Formula & Space group & Case & Method & Remark & Core-level Se 3d binding-energy shift (relative to the perfect crystal) [eV] & Initial-state part of the Se 3d shift (relative to the perfect crystal) [eV] & Final-state (screening) part of the Se 3d shift (relative to the perfect crystal) [eV] \\
\hline
zinc-blende ZnSe & F-43m & vacancy of Zn next to interstitial H, charge -1, atom: Se with 1 H at 1.48 Å and 3 Zn at 2.50 to 2.51 Å, 1.5 Å from the defect & r2SCAN ΔSCF & such values missed their lab check, which had only other elements & 0.66 & 0.44 & 0.22 \\